Experiment gives Te (P3121) at ambient pressure a band gap of 0.32 eV (298 K). With sX-LDA, we obtain for tellurium (R-3) (2 GPa) a calculated Eg (direct) of 0.756 eV.
Calculations on BeHgZn8Se6Te4 (C2) with GGA-PBEsol yield a calculated Eg (direct) of 0.943 eV.
Calculations on C10H16N4O4 (P21/c) (1 GPa) with r²SCAN+D3(BJ) yield a calculated Eg (direct) of 3.501 eV.
With HSE06+D3(BJ), we obtain for C3H6O (P21/c) (6 GPa) a calculated Eg (direct) of 5.200 eV.
Calculations on Sr3GeO (Pnma) (+0.75% biaxial strain in the (001) plane) with sX-LDA yield a calculated Eg (direct) of 0.452 eV.
Calculations on C2H6Se6 (P21/c) with HSE06+D3(BJ) yield a calculated Eg (direct) of 1.048 eV and a directional harmonic mean hole mass ⟨1/mh*⟩⁻¹ of 1.700 m0.
With mTASK, we obtain for CdAl4Sb4Se (R3m) a calculated Eg (direct) of 2.156 eV.
With GGA-PBEsol, we obtain for Sr4SiGeO8 (Cmmm) a calculated Eg (direct) of 3.392 eV.
Calculations on Mg2Cd3S3Se2 (Imm2) (+1% uniaxial strain along [001]) with PBEsol0 yield a calculated Eg (direct) of 2.877 eV.
With HSE06@PBE, we obtain for Ta3N5 (Cmcm) a calculated Eg (direct) of 2.651 eV.
Calculations on KBi2NbO6 (C2/m) with HSE yield a calculated Eg (direct) of 4.359 eV.
Calculations on RbCuZnS2 (Cmme) with HSE yield a calculated Eg (direct) of 3.369 eV.